DFT results

[LDA] Sn₂MoS₂Se₄ (C2/m, monoclinic) (remark: doubtful): spin polarisation of the electronic states near the Fermi level = 35.37 %
[OFR2] USb2 (P4/nmm) (remark: not the ground state; doubtful: differences from other cells or methods may come from unequal k-meshes, smearings or other settings): spin polarisation of the electronic states near the Fermi level = 78.69 %
[PBEsol] Ni₇Hf (P-6m2, hexagonal), strained +3.6% in shear between [1-100] and [0001] (remark: doubtful): spin polarisation of the electronic states near the Fermi level = -42.79 %
[mBEEF] Gd3In3Si (Imm2): spin polarisation of the electronic states near the Fermi level = 5.77 %, max. atomic spin moment ms = 7.119 Bohr magnetons
[TASK] FeRh₄ (R-3m, rhombohedral), pressurized to 12 GPa (remark: doubtful: the run may have ended in a false, metastable or unconverged electronic or spin state): spin polarisation of the electronic states near the Fermi level = -13.68 %, max. atomic spin moment ms = 3.159 Bohr magnetons
[PBEsol] Ba2IrCuO6 (I4/m) (remark: doubtful): spin polarisation of the electronic states near the Fermi level = 45.46 %
[PBEsol] GaMo₄Te₄Se₄ (F-43m, cubic), (001) biaxial strain, ε∥ = +1.5%, ε⊥ = 0 (remark: doubtful: the smearing may have much effect on the result): spin polarisation of the electronic states near the Fermi level = -6.96 %, max. atomic spin moment ms = 0.166 Bohr magnetons
[rev-vdW-DF2] AlCuRbF₆ (P312, trigonal): spin polarisation of the electronic states near the Fermi level = -100 %, max. atomic spin moment ms = 0.736 Bohr magnetons
[OFR2] Co₂La (Fd-3m, cubic), ferromagnetic (remark: doubtful): spin polarisation of the electronic states near the Fermi level = -30.21 %
[PBEsol] ZnSnEu₃Te₅ (R3m, rhombohedral), pressurized to 1 GPa: spin polarisation of the electronic states near the Fermi level = 92.77 %, max. atomic spin moment ms = 6.841 Bohr magnetons
[r2SCAN] Ca3FeNb2O9 (P-3m1): spin polarisation of the electronic states near the Fermi level = -92.44 %, max. atomic spin moment ms = 3.783 Bohr magnetons
[v2-sregTM] VNi₂AgS₄ (P-42m, tetragonal), biaxial ε∥ = -1%, (001) plane: spin polarisation of the electronic states near the Fermi level = -81.81 %, max. atomic spin moment ms = 0.625 Bohr magnetons
[PBEsol] PuAl2 (Fd-3m) (remark: not the ground state): spin polarisation of the electronic states near the Fermi level = 77.36 %, max. atomic spin moment ms = 5.048 Bohr magnetons
[r²SCAN+rVV10] cubic perovskite NiBaO₃ (Pm-3m, cubic), fixed SrNiO₃ cell (remark: doubtful): spin polarisation of the electronic states near the Fermi level = -68.32 %
[r2SCAN] IrTiY₂Si₂ (P-4m2, tetragonal): spin polarisation of the electronic states near the Fermi level = 35.69 %, max. atomic spin moment ms = 0.371 Bohr magnetons
[HSE06] PbRuBa₂S₆ (P4/mmm, tetragonal), pressurized to 2 GPa (remark: doubtful): spin polarisation of the electronic states near the Fermi level = -48.65 %